{"formula": "OH-terminated α-cristobalite SiO₂(101) with 4.9 single Si-OH groups per nm²", "case": "band of the O-H stretch of OH bonded to Hf (the 2nd highest in wavenumber of 3 such; one mode per cell) at the reacting site before the step Hf-O-H* + SiH3(NiPr2) → Hf-O-SiH3* + HNiPr2 (earlier: HfCl4 binds at O-H and loses Cl as HCl, then H2O replaces the grafted group's Cl with OH, releasing HCl (three times)), lateral cell size 1.6 nm²", "xc": "DFT (PBEsol)", "remark": "not checked against measurements; rough, from few k-points", "in-plane IR intensity per cell (x + y) [km/mol]": 140}
{"formula": "InGaZnO₄ with an amorphous structure", "case": "Ga atom (bonded to 5 O; 3.04 Å from the defect) at an O vacancy holding one H (charge -1; as H on metal; the missing O was bonded to 1 In, 1 Ga and 1 Zn; nearest metals In at 1.5 Å, Ga at 1.6 Å, Ga at 2.6 Å, Ga at 3.5 Å and Ga at 3.6 Å)", "xc": "HSE06 on r2SCAN geometries", "remark": "such values missed their lab check; a learned potential made the glass; the structure isn't a minimum in HSE06; metals trap two of the electrons, and in HSE06 such forms are almost never as stable as charge +1", "⁷¹Ga quadrupolar coupling constant C_Q [MHz]": 10.1}
{"formula": "2H-AlN", "case": "H in an interstitial position, most stable configuration of each charge state", "xc": "DD-r2SCAN", "remark": "not checked against measurements", "(+/-) CTL above the VBM [eV]": 3.72, "dε(+1/-1)/dP, referenced to the VBM [meV/GPa]": -4, "pressure coefficient of the depth of the (+1/-1) charge transition level below the conduction band edge [meV/GPa]": 48}
{"formula": "HfN", "sg": "No. 225", "case": "hydrogen atoms randomly occupying nitrogen lattice sites, c = 5.8/100 per lattice site, or 12% relative to N sites only, static ions, directional average", "xc": "LDA + Kubo-Greenwood on PBEsol geometries", "remark": "not checked against measurements", "electrical resistivity in the T → 0 limit [μΩ cm]": 64.8, "residual electrical resistivity normalized by defect concentration [μΩ cm per % of sites]": 11}
{"formula": "Sc3RhC4", "sg": "Immm", "case": "r2SCAN structure, axes a < b < c", "xc": "PBEsol + Boltzmann transport with a constant mean free path", "remark": "the same calculation in r2SCAN missed its lab check; the lattice has imaginary phonons at 295 K in one or more functionals; so anisotropic that a polycrystal's value can lie far from the mean", "295 K Hall concentration (unsigned, from the mean Hall coefficient) [×10²² cm⁻³]": 14.5, "μH/λ at 295 K (mean free path λ in nm) [cm2/V·s]": 0.255}
{"formula": "Zr₂PdSb₃", "sg": "No. 115", "case": "r2SCAN-relaxed structure", "xc": "r2SCAN + Boltzmann transport with a constant mean free path", "remark": "not checked against measurements", "orbital magnetoresistance with the field perpendicular to the current (three-axis average, field × mean free path = 100 T nm) [%]": 3.2, "orbital magnetoresistance with the field perpendicular to the current (three-axis average, field × mean free path = 1000 T nm) [%]": 87, "orbital Δρ∥/ρ0 averaged over three axes at Bℓ = 100 T·nm [%]": 1.3, "orbital Δρ∥/ρ0 averaged over three axes at Bℓ = 1000 T·nm [%]": 12}
{"formula": "HfZrO₄", "sg": "No. 7", "case": "C substituting for O paired with H in an interstitial position, polar orthorhombic phase, alternating Hf/Zr (001) layers, charge state 0, S = 1/2, O site coordinated by 2 Hf and 1 Zr (average distance 2.11 Å), approximately C1 symmetry", "xc": "PBEsol on HSE06 geometries", "remark": "this charge is never the stable one", "N↑ − N↓ summed over all C atoms [electrons]": 0.60, "N↑ − N↓ summed over all H atoms [electrons]": 0.05, "N↑ − N↓ summed over all Hf atoms [electrons]": 0.07, "N↑ − N↓ summed over all O atoms [electrons]": 0.23, "N↑ − N↓ summed over all Zr atoms [electrons]": 0.05}
{"formula": "an isolated pair of neutral Be and Au atoms", "case": "lowest electronic state found", "xc": "scalar-relativistic r2SCAN", "energy of the highest occupied orbital at an internuclear distance of 1 Å [eV]": -4.03, "energy of the highest occupied orbital at an internuclear distance of 1.1 Å [eV]": -4.08, "energy of the highest occupied orbital at an internuclear distance of 1.2 Å [eV]": -4.16, "energy of the highest occupied orbital at an internuclear distance of 1.3 Å [eV]": -4.25, "energy of the highest occupied orbital at an internuclear distance of 1.4 Å [eV]": -4.35, "energy of the highest occupied orbital at an internuclear distance of 1.5 Å [eV]": -4.45}
{"formula": "aqueous Si–N bond cleavage in Si(NHSiH₃)₃-NH₂ (Si3N4 cluster model) by H2O with the assistance of H₃PO₄", "case": "explicit solvation by 3 further H2O, 1 mol dm⁻³ etchant, by an associative mechanism", "xc": "ωB97M-V/SMD//B3LYP-D4", "remark": "this method missed its lab check; the change with temperature is unreliable; ωB97M-V's Si-N barriers are far below those from measured etch rates", "ΔG‡(80 °C, largest rise from reactants or any earlier minimum) [kJ mol⁻¹]": 54.6, "common logarithm of the transition-state theory (TST) rate per bond per second in 1 molar etchant at 80 °C": 4.8, "ΔG‡(160 °C, largest rise from reactants or any earlier minimum) [kJ mol⁻¹]": 57.4, "common logarithm of the transition-state theory (TST) rate per bond per second in 1 molar etchant at 160 °C": 6.0}
{"formula": "self-supporting (100)-cut sheet of tetragonal anatase (I41/amd) TiO₂ made up of 8 layers of cations", "case": "uncapped, biaxial strain: -2%", "xc": "LDA on r2SCAN+rVV10 geometries", "remark": "not checked against measurements", "specific surface energy (mean of both faces, relative to the equally strained crystal) [J/m^2]": 0.9, "absolute difference in E_vac between the top and bottom surfaces [eV]": 0.00}
{"formula": "bare W(110) surface", "case": "O atom (bonded to H and C, and to W of the surface) of intact adsorbed EtCOOH, adsorption density 0.88 nm⁻²", "xc": "r2SCAN+rVV10", "r(O-H) [Å]": 0.97, "r(O-C) [Å]": 1.47, "adsorbate–surface O–W bond length [Å]": 2.20, "vertical offset Δz from the highest non-H atom of the pre-adsorption surface [Å]": 2.1}
{"formula": "gaseous CF3OCHF2⁻", "case": "doublet, in loosely held pieces, anion of: difluoromethyl trifluoromethyl ether", "xc": "ωB97X-D3(BJ)", "minimum Hirshfeld charge on a single F atom [e]": -0.20, "most positive fluorine Hirshfeld atomic charge [e]": -0.12, "O partial atomic charge (Hirshfeld) [e]": -0.43, "lowest Hirshfeld spin population on a single F atom": 0.00, "highest fluorine atomic spin population (Hirshfeld)": 0.11, "Hirshfeld spin population ρ_spin(O)": 0.01}
{"formula": "cubic In₂O₃", "case": "Cr substituting for In, q = +1, S = 1, 6-coordinate In site, mean In–O distance 2.19 Å, near-C2 symmetry", "xc": "HSE06 hybrid DFT", "N↑ − N↓ summed over all Cr atoms [electrons]": 2.07, "N↑ − N↓ summed over all In atoms [electrons]": 0.03, "N↑ − N↓ summed over all O atoms [electrons]": -0.10}
{"formula": "monoclinic HfO₂", "case": "P substituting for O, 4-coordinate O site, mean O–Hf bond length 2.20 Å, spin-only moments 1 μB (charge +4) and 0 μB (charge +3)", "xc": "HSE06 hybrid DFT", "remark": "it has rearranged away from the named sites; one charge is never the lowest (negative U); such barriers missed their lab check, and real ones can be far lower", "Marcus electron-capture barrier, q = +4 [eV]": 2.44}
{"formula": "gas-phase reaction e + Ru(CO)₂(N₂) → CO⁺ + Ru(CO)(N₂) + 2e", "xc": "CCSD(T)//ωB97X-D3(BJ)", "remark": "not checked against measurements", "thermochemical threshold at 0 K [eV]": 15.92}
{"formula": "the reaction Ru(Me-amd)2(CO)2* + O* → Ru(CH3NC(CH3)NCH2)(Me-amd)(CO)2* + OH* on Ru(10-15)", "case": "Me-amd: N,N'-dimethylacetamidinate", "xc": "harmonic transition-state theory on RPBE//rev-vdW-DF2", "log10(kf/s⁻¹) at 200 °C, per site at unit coverages": -6.8, "log10(kf/s⁻¹) at 300 °C, per site at unit coverages": -3.2, "log10(kf/s⁻¹) at 400 °C, per site at unit coverages": -0.8, "300 °C reverse rate constant per site at unit coverages, log10(k/s⁻¹)": -3.3}
{"formula": "surface reaction CHNH_ads → CNH_ads + H_ads on single-crystal Cu(111)", "xc": "RPBE//rev-vdW-DF2", "ETS − EIS, with the adsorbed reactant as initial state [eV]": 0.82}
{"formula": "(NH₂ + H)/Si(100)-(2×1) (one pair on each dimer, every NH₂ on the same side of the row)", "case": "etch step (*Si)2(*SiH)Si(NH2) + H2O(g) + H2O(g) → (*Si)(*SiH)Si(NH2)(OH) + *SiH + H2O(g) (H2O breaking the Si-Si back bond, with a second H2O as the proton's relay), periodic slab with a lateral area of 1.18 nm²", "xc": "r2SCAN+rVV10", "remark": "this method missed its lab check on barriers", "activation energy from the adsorbed state [eV]": 1.84, "energy of the transition state with respect to the infinitely separated reactants [eV]": 0.66, "ΔE‡_rev (adsorbed products → TS) [eV]": 1.56}
{"formula": "the Hf adatom on Hf/Si-terminated C49 HfSi2(001)", "case": "ideal cut", "xc": "r2SCAN meta-GGA", "remark": "this method missed its lab check on pure metals' adatoms; its lowest form is Hf on Si's site plus Si adatom; a lower path may exist; uses lower magnetic states in which it wasn't relaxed; this ideal face wouldn't be stable in equilibrium", "Em∥, migration barrier in the [100] direction [eV]": 1.19, "activation energy Q for [100] diffusion, formation plus migration, at exact stoichiometry and 300 °C [eV]": 3.44, "hopping barrier along [100] measured from the deepest metastable state on the hop path [eV]": 0.95, "E_saddle (along [100], relative to the unreconstructed defect) [eV]": 1.10, "Em (⊥ [100]) [eV]": 3.31, "effective diffusion barrier across [100], formation energy plus migration barrier, stoichiometric crystal at 300 °C [eV]": 5.56}
{"formula": "amorphous phase of In-Ga-Zn-O with 1:3:6 cation stoichiometry", "case": "Zn atom (bonded to 4 O at 1.91 to 2.02 Å) (the lower in coupling of 2 such), pristine structure from quench run 1", "xc": "r2SCAN with semicore states", "remark": "such values missed their lab check; a learned potential made the glass", "zinc-67 quadrupolar coupling C_Q [MHz]": -21.0}
{"formula": "Rh₂Si (001) surface", "sg": "No. 62", "case": "outer planes as cut: Si/Rh/Rh/Si at depths of 0.0/0.7/1.5/2.1 Å, axes: 5.5 × 3.9 × 7.4 Å", "xc": "r2SCAN+rVV10//rev-vdW-DF2", "remark": "not checked against measurements", "workfunction [eV]": 4.9}
{"formula": "gas-phase dissociation Zr(NEt2)⁺ (rearranged) → Zr + NEt2⁺ (rearranged)", "xc": "ωB97M-V//ωB97X-D3(BJ)", "remark": "not checked against measurements; an atom's spin-orbit lowering may be too small", "dissociation energy at 0 K [eV]": 2.90}
{"formula": "an O vacancy in amorphous In-Ga-Zn oxide (In:Ga:Zn = 4:2:3)", "case": "168-atom sample no. 4", "xc": "r2SCAN meta-GGA", "remark": "a learned potential made the glass; not checked against measurements", "site-averaged energy over all O sites above the lowest-energy form found, q = +2, locally relaxed [eV]": 1.45, "SD of the energy distribution over all O sites, charge +2, each site only locally relaxed [eV]": 0.72}
{"formula": "amorphous Si3N4 with 4.3 NH2 and 4.3 NH per nm²", "case": "thiophene adsorbed, 1.16 nm² cell", "xc": "transition-state theory on HSE06-D3(BJ)//r2SCAN+rVV10", "remark": "not checked against measurements; one patch of a glass that a learned potential made; the slab has a lower form", "kB T² d ln k_des/dT for molecular desorption at 250 °C [eV]": 0.56, "decadic logarithm of the molecular desorption rate constant in s⁻¹ at 150 °C": 9.0, "decadic logarithm of the molecular desorption rate constant in s⁻¹ at 250 °C": 10.3, "decadic logarithm of the molecular desorption rate constant in s⁻¹ at 350 °C": 11.2, "decadic logarithm of the molecular desorption rate constant in s⁻¹ at 450 °C": 11.7}
{"formula": "gas-phase reaction ZrCl3(OtBu) → ZrCl2(OtBu) + Cl", "xc": "a collision-limit estimate on PBE0-D3(BJ)", "remark": "not checked against measurements", "log10 of the upper-bound first-order rate constant (s⁻¹) in the high-pressure limit at 200 °C": -36.2, "log10 of the upper-bound first-order rate constant (s⁻¹) in the high-pressure limit at 300 °C": -26.9, "log10 of the upper-bound first-order rate constant (s⁻¹) in the high-pressure limit at 400 °C": -20.3}
{"formula": "SiH₃SiH₂SiH₂(ads) → SiH₂SiH₂(ads) + SiH₃(ads) on δ-Ni₂Si(100) with Ni termination, axes b < a < c", "xc": "rev-vdW-DF2", "remark": "an earlier saddle may be higher", "d(Si–Si) at the saddle point for the bond being cleaved [Å]": 3.46, "modulus of the imaginary harmonic frequency of the transition structure on a rigid slab [cm^-1]": 438, "net atomic Bader charges summed over the adsorbate in the transition state [e]": 0.29, "zero-point vibrational energy correction to the forward reaction barrier [eV]": -0.03}
{"formula": "the reaction HCOOH* → CHOH* + O* on Mo(110) precovered with 8.9 Cl per nm²", "case": "1.12 nm² cell", "xc": "r2SCAN+rVV10//rev-vdW-DF2", "remark": "not checked against measurements; the layer rearranges into a higher form than its reference, and a lower one may exist", "reaction energy E_rxn, non-interacting separate adsorbates [eV]": -0.88}
{"formula": "bare CoSi2(111), ending in a Si-Co-Si trilayer", "case": "N atom (bonded to 2 C and Hf, and to Si of the surface; one of 3 alike) of intact adsorbed Hf(NMe2)4, coverage 0.91 per nm²", "xc": "PBEsol ΔSCF on r2SCAN+rVV10 geometries", "remark": "its lab check passed, but had no case like this", "BE(N 1s) relative to the Fermi edge with single-line experimental calibration [eV]": 399.13}
{"formula": "wz-AlN:Li,Hf with 12.5% Li and 25% Hf as percentages of all cation sites", "case": "σ = 0, single SQS configuration, Al₃₀Hf₁₂Li₆N₄₈", "xc": "DFT-LDA", "remark": "the same calculation in r2SCAN+rVV10 missed its lab check", "piezoelectric coupling coefficient kt^2 [%]": 37.4}
{"formula": "free-standing single layer of 1T-ZrSe₂ with one Se atom missing", "xc": "r2SCAN+rVV10 + SOC", "remark": "a shallow level, mostly set by the cell's size; depends on the cell's size; such values missed their lab check", "(2+/+) CTL above the VBM [eV]": 0.29, "(2+/+) CTL below the CBM [eV]": 0.40, "CTL (+2/+1) w.r.t. vacuum [eV]": -5.55, "(+/0) CTL above the VBM [eV]": 0.54, "(+/0) CTL below the CBM [eV]": 0.15, "CTL (+1/0) w.r.t. vacuum [eV]": -5.29}
{"formula": "hexagonal La₂O₃", "case": "Ru substituting for La", "xc": "r2SCAN meta-GGA", "shortest Ru–O bond length, q = -3 [Å]": 2.11, "magnitude of the Ru displacement from its lattice site for defect charge -3 [Å]": 1.30}
{"formula": "V2IrB2", "sg": "Pnnm", "case": "r2SCAN structure, axes c < a < b", "xc": "LAK", "Fermi velocity averaged over the Fermi surface [×10⁵ m/s]": 3.33}